Calculated properties

When TaNbZn [Cmme] is calculated with r2SCAN, the unscreened free-electron (Drude) plasma energy is 5.58 eV, the minimum Drude plasma frequency over polarization directions is 3.79 eV, the energy of the lowest plasmon mode is 20.04 eV, the plasmonic quality factor −ε_1/ε_2 at 633 nm is 0.28, the solar energy absorption of an opaque layer is 33 % and the light transmittance τ_v of a 10 nm layer is 21 %.
We ran r²SCAN+rVV10 on PaOTe [P4/nmm] and found that its unscreened free-electron (Drude) plasma energy is 1.01 eV, its minimum Drude plasma frequency over polarization directions is 0.80 eV, its energy of the lowest plasmon mode is 16.27 eV, its solar energy absorption of an opaque layer is 67 %, its light transmittance τ_v of a 10 nm layer is 42 % and its hyperbolic window width is 0.00 eV.
We ran r2SCAN on TaNb12Pt3 [Pmmm] and found that its unscreened free-electron (Drude) plasma energy is 2.59 eV, its minimum Drude plasma frequency over polarization directions is 2.18 eV, its energy of the lowest plasmon mode is 21.04 eV, its plasmonic quality factor −ε_1/ε_2 at 633 nm is 0.18, its solar energy absorption of an opaque layer is 33 % and its light transmittance τ_v of a 10 nm layer is 13 %.
We ran r2SCAN on La2Rh3CuAs4 [P-4m2, #115] and found that its unscreened free-electron (Drude) plasma energy is 3.81 eV, its minimum Drude plasma frequency over polarization directions is 2.24 eV, its energy of the lowest plasmon mode is 16.13 eV, its solar energy absorption of an opaque layer is 47 %, its light transmittance τ_v of a 10 nm layer is 40 % and its hyperbolic window width is 0.00 eV.
We ran r2SCAN on MgAgIn [I4mm] and found that its unscreened free-electron (Drude) plasma energy is 7.11 eV, its minimum Drude plasma frequency over polarization directions is 3.45 eV, its energy of the lowest plasmon mode is 10.23 eV, its plasmonic quality factor −ε_1/ε_2 at 633 nm is 0.31, its solar energy absorption of an opaque layer is 23 % and its light transmittance τ_v of a 10 nm layer is 13 %.
When YFeSb2 [P4/nmm, #129] is calculated with r2SCAN, the unscreened free-electron (Drude) plasma energy is 4.30 eV, the minimum Drude plasma frequency over polarization directions is 1.55 eV, the energy of the lowest plasmon mode is 15.50 eV, the solar energy absorption of an opaque layer is 47 %, the light transmittance τ_v of a 10 nm layer is 31 % and the hyperbolic window width is 0.00 eV.
We ran r2SCAN on Y8AuSe4S3 [R-3m, #166] and found that its unscreened free-electron (Drude) plasma energy is 2.99 eV, its minimum Drude plasma frequency over polarization directions is 2.65 eV, its energy of the lowest plasmon mode is 16.49 eV, its plasmonic quality factor −ε_1/ε_2 at 633 nm is 0.37, its solar energy absorption of an opaque layer is 48 % and its light transmittance τ_v of a 10 nm layer is 52 %.
When Ca3Pd2As4 [C2/m, #12] is calculated with r2SCAN, the unscreened free-electron (Drude) plasma energy is 3.42 eV, the minimum Drude plasma frequency over polarization directions is 1.81 eV, the energy of the lowest plasmon mode is 15.00 eV, the solar energy absorption of an opaque layer is 59 %, the light transmittance τ_v of a 10 nm layer is 28 % and the hyperbolic window width is 0.55 eV.